Computed values

Q: What does HSE06@PBE give for a two-dimensional structure of Mo₃SSe₅ (Cm, No. 8) (1L nanosheet)?
A: The calculated electronic band gap is 2.09 eV.

Q: What does DFT-PBE give for SnGe₃SeSTe₂ (Pm, No. 6)?
A: The incompressibility is 25 GPa.

Task: estimate the DFT-HSE06 result for a two-dimensional structure of Hf₂PSeSCl (remark: doubtful: it includes the strain energy of another functional's geometry).
Answer: alloy formation energy referenced to the corresponding Hf₂PS₂Cl and Hf₂PSe₂Cl sheets -2.398 meV/atom

Q: What does DFT-PBEsol give for Nd2AlGaO6 (R-3)?
A: The heat of formation is -3.04 eV/atom.

Task: estimate the DFT-PBEsol result for the (110) surface of nickel(IV) oxide (NiO₂) (I4/m, No. 87) (20.0 Å thin film).
Answer: mean nearest-neighbour (NN) spacing 1.849 Å, slab thickness between the outermost nuclei 19.03 Å and smallest interatomic separation 1.802 Å

Task: estimate the DFT-PBE result for a Bi-for-Mn substitution (Bi_Mn) in K₂MnTe₂ (C2/c, No. 15) (1 out of 6).
Answer: calculated largest gap near EF 0.566 eV and calculated ε(lowest unoccupied) − ε(highest occupied) 0.344 eV

Task: estimate the DFT-PBEsol result for SnGe₅C₆ (P31m, No. 157).
Answer: electron effective mass 0.34 m_0

Task: estimate the DFT-PBEsol result for BaSnO₂ (P2₁/c, No. 14).
Answer: calculated electronic band gap 1.41 eV

Task: estimate the Stillinger-Weber (force field) result for Cd₅S₂SeTe₂ (R3m, No. 160).
Answer: cell volume per atom 28.8 Å³ per atom

Q: What does BLYP give for W4Ge3Si5 (Amm2)?
A: The electronic density of states near the Fermi level (within about 0.4 eV) is 0.181 states/eV per atom.

Q: What does optB86b-vdW give for a two-dimensional structure of germanium(IV) selenide (GeSe₂) (P3̄m1, No. 164) (2-layer slab)?
A: The electronic density of states near the Fermi level (within about 0.2 eV) is 0.276 states/eV per atom.

Q: What does SevenNet-0+D3(BJ) (machine-learned potential) give for a Pb-for-Sb substitution (Pb_Sb) (site 2 of 4) in ordered Sb₂S₂.₅Se₀.₅ (P1, No. 1) (1 out of 12)?
A: The ΔE_sub is -0.48 eV.

Task: estimate the DFT-PBE result for a (110) surface slab of calcium monotelluride (CaTe) (thickness of about 9 Å, with substitution of the outermost Ca by Mg).
Answer: VBM depth below vacuum 5.07 eV

Q: What does optB88-vdW give for the (101̄0) surface of Cd₃SSe₂ (P3̄m1, No. 164) (10.2 Å thin film)?
A: The electron work function is 4.60 eV.

Q: What does rev-vdW-DF2 give for Mo₂ReS₃Se₃ (Cm, No. 8)?
A: The cell volume per atom is 19.0 Å³ per atom.

Task: estimate the DFT-r2SCAN result for lanthanum yttriate (LaYO₃) (C2/m, No. 12).
Answer: heat of formation -3.74 eV/atom

Task: estimate the DFT-PBEsol result for the (101̄0) surface of CaNi₂Si (P6₃/mmc, No. 194) (6.8 Å thin film).
Answer: electronic density of states near the Fermi level (within about 0.2 eV) 0.721 states/eV per atom

Q: What does DFT-PBE give for the (112̄0) surface of Rb₂PdC₂ (P3̄m1, No. 164) (5.3 Å thin film) (remark: doubtful: it includes the strain energy of another functional's geometry)?
A: The γ_surf is 0.22 J/m^2.

Task: estimate the MACE-MPA-0 (machine-learned potential) result for Na₂TaNbO₆ (R3, No. 146).
Answer: single-crystal elastic constant C44 47.42 GPa, highest Gamma-point phonon wavenumber of the calculated cell 906.0 1/cm, ν_VRH 0.278, longitudinal wave speed cL in a polycrystal 5.805 km s⁻¹, transverse sound velocity vt of the polycrystalline aggregate 3.219 km s⁻¹ and elastic Debye temperature θD 461.1 K

Task: estimate the GFN1-xTB (tight binding) result for ordered InP₀.₂₅As₀.₇₅ (Cm, No. 8).
Answer: cell volume per atom 27.7 Å³ per atom

Q: What does WC give for a N-for-C substitution (N_C) (site 6 of 6) in TiSi₅C₆ (P3m1, No. 156) (doped with 16.7% nitrogen) (remark: doubtful)?
A: The net μ_spin per cell is 0.380 Bohr magnetons and the highest spin magnetic moment among all atomic sites is 0.162 Bohr magnetons.

Q: What does DFT-PBEsol give for Li4Mg3Bi (Im-3m)?
A: The transverse sound velocity vt of the polycrystalline aggregate is 2.610 km s⁻¹ and the elastic Debye temperature θD is 315.4 K.

Task: estimate the DFT (LDA) result for neutral interstitial B (Bᵢ) in zirconium trialuminide (ZrAl₃) (C2/m, No. 12) (Al-rich limit, 32-atom supercell) (remark: doubtful: it includes the strain energy of another functional's geometry).
Answer: defect formation energy 1.40 eV

Q: What does DFT-PBE give for wolframite-type ScTaO4 (P2/c)?
A: The heat of formation is -3.19 eV/atom.